DFT results

- As1 Ga2 In5 Sb6 (space group P1, #1), neutral Sb vacancy defect (site 1 of 6), pure-element reservoirs, 28-atom supercell: r2SCAN+D3(BJ)-ATM+SOC (remark: doubtful: it includes the strain energy of another functional's geometry) energy of formation 3.00 eV
- Ge3 Mg1 O8 Zn1 (space group Cm, #8), neutral Ge vacancy defect (site 1 of 2), pure-element reservoirs, 26-atom supercell: GGA-PBEsol energy of formation 10.22 eV
- As1 Ni1 Zn1 (space group F4̄3m, #216), neutral As on the Ni site, pure-element reservoirs, 24-atom supercell: HSE06 (remark: doubtful: it includes the strain energy of another functional's geometry) energy of formation 1.88 eV
- C3 Ge3 Si4 Sn2 (space group Pm, #6), neutral Ge vacancy defect (site 2 of 3), pure-element reservoirs, 24-atom supercell: GGA-PBEsol (remark: doubtful) energy of formation 0.14 eV
- As1 La2 P1 (space group P4/mmm, #123), neutral P self-interstitial, pure-element reservoirs, 32-atom supercell: GGA-PBEsol energy of formation 1.08 eV
- C1 N1 Ti6 (space group P3̄1c, #163), neutral N vacancy defect, pure-element reservoirs, 48-atom supercell: PET-OMat-S (machine-learned potential) energy of formation 4.33 eV
- Au1 Pd1 Rh1 Zr1 (space group Pmmm, #47), neutral Au on the Pd site, pure-element reservoirs, 32-atom supercell: MACE-MPA-0 (machine-learned potential) energy of formation 0.71 eV
- Po3 Rb2 (space group Cc, #9), neutral Rb vacancy defect (site 2 of 2), 30-atom cell, Rb-rich growth conditions: LDA (remark: doubtful: it includes the strain energy of another functional's geometry) energy of formation 2.59 eV
- Ag1 Al1 (space group P2₁/m, #11), neutral interstitial O atom, 32-atom cell, Ag-rich growth conditions: SCAN+rVV10 (remark: doubtful: it includes the strain energy of another functional's geometry) energy of formation -3.41 eV
- TaNb6MoC4 (space group P3m1), neutral N interstitial, 48-atom cell, from the pure elements: PET-MAD-S 1.6 (machine-learned potential) energy of formation -2.50 eV
- Mg3Zr (space group P4/mmm), neutral Mg-on-Zr antisite, 32-atom cell, Zr-rich: HSE06 (remark: doubtful: it includes the strain energy of another functional's geometry) energy of formation 0.13 eV
- BaRhAl6 (space group P4/mmm), neutral Al vacancy (next to 3 Al and 2 Rh), 32-atom cell, from the pure elements: GGA-PBEsol (remark: doubtful) energy of formation 2.44 eV
- N1 Pu1 Te1 (space group P4/nmm, #129), neutral Pu vacancy defect, pure-element reservoirs, 24-atom supercell: SevenNet-l3i5 (machine-learned potential) (remark: doubtful: it includes the strain energy of another functional's geometry) energy of formation 7.84 eV
- shandite Co₃Sn₂S₂, neutral S vacancy defect, pure-element reservoirs, 28-atom supercell: r²SCAN energy of formation 2.38 eV
- C3 Nb3 Ta1 V2 (space group P3m1, #156), neutral vanadium vacancy defect (site 1 of 2), pure-element reservoirs, 36-atom supercell: HSE06 (remark: doubtful: it includes the strain energy of another functional's geometry) energy of formation 4.78 eV
- Ag1 Ca3 Mg2 (space group C2/m, #12), neutral interstitial B atom, pure-element reservoirs, 36-atom supercell: r²SCAN energy of formation 1.19 eV
- Fe1 Mo4 Ta5 (space group P4/mmm, #123), neutral Ta on the Fe site, pure-element reservoirs, 40-atom supercell: GGA-PBEsol energy of formation 0.48 eV
- Ba4 Li1 O12 Ta3 (space group Im3̄m, #229), neutral O vacancy defect (6-fold site), pure-element reservoirs, 40-atom supercell: SevenNet-0 (machine-learned potential) energy of formation 5.67 eV
- Ni2 Y1 Zn3 (space group P6/mmm, #191), neutral Y on the Ni site, pure-element reservoirs, 36-atom supercell: GGA-PBEsol energy of formation 1.90 eV
- Mg3 O8 Zn5 (space group Pm, #6), neutral O vacancy defect (site 3 of 8), pure-element reservoirs, 32-atom supercell: GGA-PBEsol energy of formation 5.40 eV
- WNi6Ga (space group P4/mmm), neutral Ga vacancy, 32-atom cell, from the pure elements: MS0 (remark: doubtful: it includes the strain energy of another functional's geometry) energy of formation 2.38 eV
- Cd2 Hg2 S1 Te3 (space group Pmm2, #25), neutral Te vacancy defect (site 2 of 3), pure-element reservoirs, 32-atom supercell: PBEsol+D3(BJ) (remark: doubtful: it includes the strain energy of another functional's geometry) energy of formation 1.99 eV
- Ag3 Au12 Pd1 (space group P4/mmm, #123), neutral Au on the Ag site (site 2 of 2), pure-element reservoirs, 32-atom supercell: GGA-PBEsol energy of formation 0.17 eV
- In1 Se2 Y1 (space group R3m, #160), neutral In on the Se site (3-fold site), pure-element reservoirs, 28-atom supercell: HSE06 (remark: doubtful: it includes the strain energy of another functional's geometry) energy of formation 4.01 eV
- molybdic anhydride (MoO₃) (space group P1, #1), neutral Mo vacancy defect (site 1 of 4), 32-atom cell, Mo-rich growth conditions: GGA-PBEsol energy of formation 10.38 eV
- Mo1 S2 Te6 W3 (space group Pmm2, #25), neutral W vacancy defect (site 3 of 3), pure-element reservoirs, 24-atom supercell: r²SCAN (remark: doubtful: it includes the strain energy of another functional's geometry) energy of formation 2.31 eV
- Co2 Ge2 Pd1 Pt1 (space group P4mm, #99), neutral Co on the Pd site, pure-element reservoirs, 24-atom supercell: r2SCAN+rVV10 energy of formation 0.70 eV
- Ag1 Cu7 (space group Cmmm, #65), neutral Ag on the Cu site (site 3 of 3), 32-atom cell, Cu-rich growth conditions: BLYP (remark: doubtful: it includes the strain energy of another functional's geometry) energy of formation 0.15 eV
- La2CoGe2 (space group C2/m), neutral Co-on-Ge antisite (9-fold site), 30-atom cell, from the pure elements: SevenNet-0 (machine-learned potential) energy of formation 2.02 eV
- Np1 Si3 (space group P4/mmm, #123), neutral Si vacancy defect (site 2 of 2), 32-atom cell, Si-rich growth conditions: MACE-MPA-0 (machine-learned potential) energy of formation 1.14 eV
- Al3 Co1 (space group Cmcm, #63), neutral interstitial B atom, 24-atom cell, Al-rich growth conditions: vdW-DF-cx (remark: doubtful: it includes the strain energy of another functional's geometry) energy of formation 2.25 eV
- Mo4 S1 Se5 Te2 (space group P1, #1), neutral Se vacancy defect (site 3 of 5), pure-element reservoirs, 24-atom supercell: PET-OMat-S (machine-learned potential) (remark: doubtful: it includes the strain energy of another functional's geometry) energy of formation 2.98 eV